Calculated properties

With DFT-r2SCAN, we obtain for a neutral In-on-S antisite in Sc3InS (Pm-3m) (40-atom cell, from the pure elements) (remark: doubtful) a formation energy of 6.88 eV.